Calculated properties

Calculations on the band of the bend of CH bonded to two C and Pt (mixed with the C-C stretch of CH bonded to two C and Pt; the 2nd highest in wavenumber of 4 such; one mode per cell) at the reacting site after the step Pt(MeCp)Me3 → C9H15Pt* + H* (Pt(MeCp)Me3 dissociates at a C-H bond of the ring's methyl) on pristine Ir(111) slab (1.0 nm² supercell) with PBEsol (remark: not checked against measurements; the product may have lower forms) yield an infrared intensity (per cell, field normal to the surface) of 0.1 km/mol.
Calculations on the band of the umbrella of CH3 bonded to Ge (one mode per cell) at the reacting site before the step CH3* + H* → CH4(g) (at two bonded surface atoms (Ge-CH3 and Ge-H)) on otherwise H-saturated Si(110) surface (1.3 nm² supercell) with PBEsol (remark: not checked against measurements; rough, from few k-points) yield an infrared intensity (per cell, summed over both in-plane directions) of 13 km/mol.
With PBEsol, we obtain for the band of the O-H stretch of hydrogen-bonded OH bonded to Si (the 2nd highest in wavenumber of 3 such; one mode per cell) at the reacting site before the step O-H* + (O)2Hf(NEtMe)2* → (O)3Hf(NEtMe)* + HNEtMe (earlier: Hf(NEtMe)4 binds at O-H and loses NEtMe as HNEtMe, then the grafted group loses NEtMe as HNEtMe to another O-H) on amorphous SiO2 surface with 4.1 OH groups per nm² (1.5 nm² supercell) (remark: not checked against measurements; one small patch, and a learned potential made the glass; rough, from few k-points) an infrared intensity (per cell, summed over both in-plane directions) of 1100 km/mol.
Calculations on the band of the O-H stretch of OH bonded to Ga and In (2 modes per cell) at the reacting site before the step O-H* + AlMe3 → O-AlMe2* + CH4 on amorphous InGaZnO4 surface with 6.9 OH groups per nm² (1.2 nm² supercell) with r2SCAN+rVV10 (remark: not checked against measurements; one small patch, and a learned potential made the glass) yield an infrared intensity (per cell, field normal to the surface) of 44 km/mol.
Calculations on the band of the in-plane vibration of H bonded to three Mo (mixed with the up-and-down vibration of H bonded to three Mo; the lower in wavenumber of 2 such; one mode per cell) at the reacting site before the step NMe2* + H* → HNMe2 (earlier: HNMe2 dissociates at a bond to H) on pristine Mo(110) slab (1.1 nm² supercell) with rev-vdW-DF2 (remark: not checked against measurements) yield an infrared intensity (per cell, field normal to the surface) of 0.1 km/mol.
With rev-vdW-DF2, we obtain for the band of the in-plane vibration of H bonded to three Rh (8 modes per cell) at the reacting site after the step SiH3* → SiH2* + H* (earlier: SiH4 dissociates at its bond to H) on bare Rh(111) (1.0 nm² cell) (remark: not checked against measurements; two H had left the Si atom beforehand, which the equation doesn't show; the product may have lower forms) an infrared intensity (per cell, field normal to the surface) of 0.5 km/mol.
Calculations on the band of the symmetric La-O stretch of OH bonded to Hf and two La (mixed with the skeletal bend at Hf bonded to three Cl and three O; one mode per cell) at the reacting site after the step O-H* + HfCl4 → O-HfCl3* + HCl on hydroxylated h-La2O3(0001) slab carrying 10.0 OH groups per nm² (1.2 nm² supercell) with r2SCAN+rVV10 (remark: not checked against measurements; one of several forms of this termination; the product may have lower forms; less sure, as it couples to atoms that were held) yield an infrared intensity (per cell, field normal to the surface) of 8.2 km/mol.
With PBEsol, we obtain for the band of the antisymmetric N-C stretch of CH3 bonded to N (one mode per cell) at the reacting site after the step N-H* + Mo(NtBu)2(NMe2)2 → N-Mo(NtBu)2(NMe2)* + HNMe2 on β-Si3N4(0001) functionalized with NH2 at 6.0/nm² and NH at 6.0/nm² (1.5 nm² supercell) (remark: not checked against measurements; the product may have lower forms; rough, from few k-points) an infrared intensity (per cell, summed over both in-plane directions) of 10 km/mol.
Calculations on the band of the bend of OH bonded to Hf (one mode per cell) at the reacting site before the step O-H* + O-MoO2Cl* → (O)2MoO2* + HCl (earlier: MoO2Cl2 binds at O-H and loses Cl as HCl) on hydroxylated monoclinic HfO2(-111) with terminal and bridging OH densities of 2.3 and 2.3 nm⁻² respectively (1.3 nm² supercell) with PBEsol (remark: not checked against measurements; other bonds also changed, which the equation doesn't show) yield an infrared intensity (per cell, field normal to the surface) of 15 km/mol.
With r2SCAN+rVV10, we obtain for the band of the O-H stretch of weakly hydrogen-bonded OH bonded to two Al (2 modes per cell) at the reacting site before the step O-H* + (O)2MoF4* → (O)3MoF3* + HF (earlier: MoF6 binds at O-H and loses F as HF, then the grafted group loses F as HF to another O-H) on surface-hydroxylated α-Al2O3(0001) with bridge-bonded OH at an areal density of 15.3 nm⁻² (1.4 nm² supercell) (remark: not checked against measurements) an infrared intensity (per cell, field normal to the surface) of 49 km/mol.
Calculations on the band of the symmetric N-C stretch of CH3 bonded to N (3 modes per cell) at the reacting site after the step Si-H* + Hf(NMe2)4 → Si-Hf(NMe2)3* + HNMe2 on Si0.5Ge0.5(100)-(2×1), with one H on each dimer atom (1.2 nm² cell) with PBEsol (remark: not checked against measurements; one random arrangement of the alloy; the product may have lower forms) yield an infrared intensity (per cell, field normal to the surface) of 12 km/mol.
With r2SCAN+rVV10, we obtain for the band of the scissor of CH2 bonded to O and Ru (one mode per cell) at the reacting site after the step OMe* → H2C=O* + H* (earlier: OMe is adsorbed alone) on pristine Ru(0001) slab (1.0 nm² supercell) (remark: not checked against measurements; the product may have lower forms) an infrared intensity (per cell, field normal to the surface) of 1.2 km/mol.
With rev-vdW-DF2, we obtain for the band of the symmetric C-H stretch of CH3 bonded to N (one mode per cell) at the reacting site after the step O-H* + Hf(NMe2)4 → O-Hf(NMe2)3* + HNMe2 on hydroxylated MgO(111), with 13.1 bridging OH per nm² (0.9 nm² supercell) (remark: not checked against measurements; the product may have lower forms) an infrared intensity (per cell, field normal to the surface) of 34 km/mol.
Calculations on the band of the Ga-N stretch of NH2 bonded to Ga (mixed with the torsion of NH2 bonded to Ga; 11 modes per cell) on NH2/NH3-terminated GaN(0001) (3:1 ratio, all surface Ga atoms capped) (1.0 nm² supercell) with r2SCAN+rVV10 (remark: not checked against measurements; the slab has an unscreened polarization field) yield an infrared intensity (per cell, field normal to the surface) of 98 km/mol.
With r2SCAN+rVV10, we obtain for the band of the skeletal bend at C bonded to Mo and O (mixed with the skeletal bend at Mo bonded to five C and four Cu; the 3rd highest in wavenumber of 3 such; 3 modes per cell) at the reacting site after the step Mo(CO)6 → Mo(CO)5* + CO* on pristine Cu(111) slab (0.9 nm² supercell) (remark: not checked against measurements; the product may have lower forms) an infrared intensity (per cell, field normal to the surface) of 0.0 km/mol.
With rev-vdW-DF2, we obtain for the band of the scissor of NH2 bonded to Al (the higher in wavenumber of 2 such; 2 modes per cell) at the reacting site after the step N-H* + N-Hf(NH2)3* → (N)2Hf(NH2)2* + NH3 (earlier: HfCl4 binds at N-H and loses Cl as HCl, then NH3 replaces the grafted group's Cl with NH2, releasing HCl (three times)) on (NH2 + H)/AlN(10-10) at full coverage (one NH2 atop each surface Al, one H atop each surface N) (0.9 nm² supercell) (remark: not checked against measurements; the product may have lower forms) an infrared intensity (per cell, field normal to the surface) of 17 km/mol.